First-principles data

compound & symmetry & case & theory & remark & result \\
\hline
Ru_2/β-Mo₂N(001) (bare surface) & - & lowest-energy geometry found, no chemical reaction with the support & RPBE & the same calculation in r2SCAN+rVV10 missed its lab check; rests on an intact structure that is metastable against reacting with the surface & −E_form per atom of the adsorbed cluster, relative to isolated adatoms (positive = stable) -0.13 eV; energy required to detach a single atom from the cluster onto the bare surface as an isolated adatom -0.26 eV; excess energy per atom relative to the bulk metal 1.60 eV; average binding energy per atom of the supported cluster, free-atom reference (positive = bound) 4.37 eV \\
C₂H₄ adsorbed on the clean W(110) surface & - & molecular adsorbate, areal density 0.88 nm⁻² & rev-vdW-DF2 & the same calculation in r2SCAN+rVV10 missed its lab check & energy of adsorption, negative when adsorption is favorable -1.88 eV \\
the gas-phase dissociation CH2=C=O → CH2C + O & - & parent molecule: ketene & PBE0-D3(BJ)//ωB97X-D3(BJ) & not checked against measurements & bond dissociation energy at 0 K 7.50 eV \\
reaction Rh(CH3CH(CH2)CH3)Cl2* → Rh(CH3C(CH2)CH3)Cl2* + H* on Al/Rh-terminated RhAl(110) & - & - & RPBE//rev-vdW-DF2 & this method puts whole depositions too far uphill & ΔE_rxn (species adsorbed separately) -0.10 eV \\
slab model of the monoclinic HfO₂ (011) surface (P21/c, free-standing, 10 cation layers) & - & adsorbate-free & r2SCAN+rVV10 & the same calculation in HSE06 missed its lab check; the k-mesh can miss a band edge & IP (bulk VBM, average of both sides) 6.36 eV \\
α-cristobalite SiO₂(101) with 4.9 Q³ silanols/nm² & - & surface O atom (bonded to H and Si, and to Ti of the adsorbate; donating an H bond to O; level with the adsorbate-free surface's top heavy atom) beside intact adsorbed TiBr4, adsorbed at an areal density of 0.61/nm² & HSE06 ΔSCF on r2SCAN+rVV10 geometries & its lab check passed, but had no case like this & O 1s binding energy (referenced to the vacuum level of the adsorbate-free surface, calibrated to one measured line) 538.94 eV; O 1s core-level shift with respect to the substrate line 0.99 eV \\
gas-phase dissociation BCl(NMe3) → B(NMe3) + Cl & - & - & ωB97M-V//ωB97X-D3(BJ) & not checked against measurements & bond dissociation energy at 0 K 4.94 eV \\
H⁺ elimination from CHF₂CHF⁺ in vacuum to yield CHF₂CF & - & parent molecule: 1,2,2-trifluoroethyl radical & ωB97M-V//ωB97X-D3(BJ) & not checked against measurements & E_diss at 0 K 8.28 eV \\
slab model of the monoclinic ZrO₂ (1̄01) surface (P21/c, free-standing, 8 cation layers) & - & double-sided H₂O adsorption, 4 per side per 35 Å² cell & r2SCAN+rVV10 & this method missed its lab check & γ_surf (mean of both faces, relative to the crystal and free H2O at 0 K) -0.6 J/m^2; mean H₂O uptake energy per molecule, relative to the adsorbate-free film (negative if downhill) -1.242 eV \\
Ni₂Al₃ intermetallic & P3̄m1 & O in an interstitial position (Oᵢ), P_O₂ = 1 bar, solid solution only, compounds not considered & r²SCAN & not checked against measurements; beyond the dilute limit, so only a formal value & log₁₀ solubility of O (O/host atomic ratio) at 100 °C 30.5; log₁₀ solubility of O (O/host atomic ratio) at 400 °C 15.1; log₁₀ solubility of O (O/host atomic ratio) at 800 °C 8.0 \\
otherwise H-saturated Si(110) surface & - & band of the antisymmetric Si-Cl stretch of Cl bonded to Si (one mode per cell) at the reacting site after the step SiH2Cl2(g) → SiHCl2* + H* (at two bonded surface atoms (bare Ge and bare Ge)), cell area 1.3 nm² & r2SCAN+rVV10 & not checked against measurements; this method's intensities are noisy on Si and Ge, and weak ones by twofold or more; the product may have lower forms & infrared intensity I⊥ (per cell, field perpendicular to the surface plane) 0.0 km/mol \\
rutile TiO2 with 4 interstitial H and 1 Ti vacancy in 8 formula units & - & lowest-energy arrangement identified, unstressed, P1, a ≤ b in the ideal rutile setting, single-domain constant-strain response at 0 K & PBEsol & the same calculation in r2SCAN+rVV10 missed its lab check; the cell is polar, so this may be a frozen ferroelectric's response; undoped rutile TiO2 comes out much too soft & b-axis relative permittivity between −1 and +1 MV/cm 90.7; induced polarization along b at 1 MV/cm (stiffer sense) 6.47 μC cm⁻²; energy-storage density W at E = 1 MV/cm (E ∥ b, stiffer polarity) 3.10 J/cm³; induced polarization ΔP at E = 1 MV/cm in the more polarizable sense of b 9.41 μC cm⁻²; Wst (1 MV/cm, E ∥ b, softer sense) 5.13 J/cm³ \\